First-principles data

## β-MgMoO₄, Ga dopant on a Mg site (Ga_{Mg}) (site 2 of 2), with 12.5% gallium
GAM results
net spin magnetization integrated over the cell: 1 μB
largest single-site spin moment (m_max): 0.557 μB

## Gd2SiO5 (P21/c), N substituting for O (site 2 of 5), 1 in 20
r²SCAN results
net spin magnetization integrated over the cell: 57 μB
largest single-site spin moment (m_max): 6.806 μB

## Ra2TlTaO6 (Fm-3m), Zn substituting for Tl, 1 in 4
GGA-PBEsol results
net spin magnetization integrated over the cell: 0.995 μB
largest single-site spin moment (m_max): 0.088 μB

## ScInAlN₃ (P3m1, trigonal), Pb dopant on an In site (Pb_{In}) (site 1 of 2), substitution level 1/6
HSEsol results
remark: doubtful
net spin magnetization integrated over the cell: 0.500 μB
largest single-site spin moment (m_max): 0.089 μB

## Li₂CrO₂F (P-3m1, trigonal), Co dopant on a Li site (Co_{Li}), substitution level 1/8
r2SCAN+rVV10 results
remark: not the ground state
net spin magnetization integrated over the cell: 14 μB
largest single-site spin moment (m_max): 2.560 μB

## Mg₃Ga₂Si₃N₈ (P-4, tetragonal), neutral Mg on the Ga site (Mg_{Ga}) (site 2 of 2), supercell size: 32 atoms
LDA results
remark: doubtful: the moment doesn't fit the electron count, so bands are partly filled on this k-mesh
net spin magnetization integrated over the cell: 0.779 μB
largest single-site spin moment (m_max): 0.061 μB

## isokite (CaMgPO₄F), neutral vacant P site (Va_{P}), supercell size: 48 atoms
r²SCAN results
net spin magnetization integrated over the cell: 1 μB
largest single-site spin moment (m_max): 0.560 μB

## GeSb₂Te₄ (R3m, rhombohedral), Pt dopant on a Ge site (Pt_{Ge}), substitution level 1/4
HISS results
remark: doubtful
net spin magnetization integrated over the cell: 2 μB
largest single-site spin moment (m_max): 0.578 μB

## Ca₂Ga₂O₅ (Ima2, orthorhombic), Cd dopant on a Ga site (Cd_{Ga}) (4-fold site), with 25% cadmium
PBE0-1/3 results
remark: doubtful
net spin magnetization integrated over the cell: 1 μB

## Ca3MnNiO6 (R-3c), neutral Ni vacancy, 44-atom cell
r²SCAN results
remark: not the ground state; doubtful: the moment doesn't fit the electron count, so bands are partly filled on this k-mesh
net spin magnetization integrated over the cell: 19.44 μB
largest single-site spin moment (m_max): 2.563 μB

## CoPtF₆ (P-31c, trigonal), neutral vacant Co site (Va_{Co}), supercell size: 48 atoms
GGA-PBEsol results
net spin magnetization integrated over the cell: 17 μB
largest single-site spin moment (m_max): 2.737 μB

## YGe₂TaO₈ (I-4, tetragonal), neutral interstitial Li atom (Liᵢ), supercell size: 24 atoms
GGA-PBEsol results
remark: doubtful: two programs disagree under PBEsol
net spin magnetization integrated over the cell: 1 μB
largest single-site spin moment (m_max): 0.332 μB

## TiCrAs (P-62m, hexagonal), Al dopant on an As site (Al_{As}) (next to 6 Cr and 3 Ti), substitution level 1/9
GGA-PBEsol results
remark: doubtful
net spin magnetization integrated over the cell: 1.248 μB

## In₄AlP₄Sb (Cm, monoclinic), neutral vacant In site (Va_{In}) (site 1 of 4), supercell size: 30 atoms
PBE0 results
remark: doubtful
net spin magnetization integrated over the cell: 1 μB

## CuAl₂O₄ spinel, B dopant on an Al site (B_{Al}), substitution level 1/16
HSE results
net spin magnetization integrated over the cell: 8 μB
largest single-site spin moment (m_max): 0.798 μB

## Bi₂OS₂ (P4/nmm, tetragonal), P dopant on a S site (P_{S}) (1-fold site), with 25% phosphorus
rVV10 results
remark: doubtful: the moment doesn't fit the electron count, so bands are partly filled on this k-mesh
net spin magnetization integrated over the cell: 0.642 μB
largest single-site spin moment (m_max): 0.340 μB